Calculated properties

O vacancy with added 2 H near the interface of HfO2/SiO2 on Si(001) (model 2), in the silicon, 0.0 Å away from interface 1 with SiO₂, top (001) face | HSE06 (remark: one site in one model; not checked against measurements) | E(products) − E(reactants) for passivation by atom exchange with molecular H₂, with εF at silicon midgap: -0.21 eV
Cu substituting for Si at the (101) twin boundary in MnP-type NiSi, 1.98 solute atoms per nm² | r2SCAN (remark: a lower structure may exist) | minimum Cu-Ni internuclear distance: 2.47 Å | minimum Cu-Si internuclear distance: 2.51 Å | copper solute charge by Bader partitioning: 0.05 e | increase in normal expansion over the pure, solute-free grain boundary: -0.02 Å
SiClOCH(CH₃)₂* → SiOCH(CH₃)₂* + Cl* on the Si/Ti-terminated C54-TiSi₂(131) surface (lattice parameters a < b < c) | RPBE//rev-vdW-DF2 (remark: no saddle, and the path may rise further) | energy barrier of the proposed pathway from the adsorbed reactant: 0.03 eV
the aqueous cleavage of the Si-C bond of Si(OH)F2-CH3 (a cluster model of a low-k organosilicate) by H3PO4, 3 further explicit waters, etchant at 1 mol/L, associative path | r2SCAN-D4/SMD//B3LYP-D4 (remark: this method missed its lab check) | ΔG‡ at 25 °C (maximum rise in G from the reactants or any prior minimum): 145.2 kJ/mol | log10 of the Eyring rate constant per bond (s⁻¹) at 25 °C and 1 M etchant: -12.6
interstitial H in amorphous In-Sn-Zn-O with an In:Sn:Zn atomic ratio of 4:1:1 | DD-PBE0 (remark: a learned potential made the glass; the activation energy is too high, to judge by measurements on In-Ga-Zn oxides) | standard deviation over samples of the barrier to long-range migration out of the deepest site, charge state +1: 0.15 eV
gas-phase dissociation SbH(iPr)2 → Sb(iPr)2 + H | CCSD(T)//ωB97X-D3(BJ) (remark: not checked against measurements) | dissociation energy at 0 K: 2.82 eV
Se-substituted polar orthorhombic HfO₂ (Pca2_1) with Se on 6.25% of the anion sites, σ = 0, Hf₃₂O₆₀Se₄ simulation cell, monodomain, direction 1 = longest axis, direction 3 = +P defined from the fluorite structure | HSE06 (remark: not checked against measurements) | piezoelectric tensor component d33: -3.9 pm/V | piezoelectric tensor component d31: -3.1 pm/V | piezoelectric tensor component d32: 0.9 pm/V | piezoelectric tensor component d15: -1.6 pm/V | piezoelectric tensor component d24: 5.4 pm/V | piezoelectric strain coefficient d33,f of a laterally clamped film, along c: -4.51 pm/V
C-type Y₂O₃, F–N complex (F_O–N_O), charge -1, spin 1/2, about C1 symmetry, nucleus: Y with 5 O at 2.22 to 2.35 Å and 1 F at 2.43 Å, 4.02 Å from the atom with the most spin | HSE06 (remark: this charge is never the stable one) | Voronoi atomic spin population ρ: 0.133 electrons | l = 0 projected spin population in the atom's PAW sphere: 0.007 electrons | p-orbital spin population in the atom's PAW sphere: 0.026 electrons | integrated d spin density inside the atomic PAW sphere: 0.057 electrons | f component of the site's PAW-sphere spin magnetisation: 0.005 electrons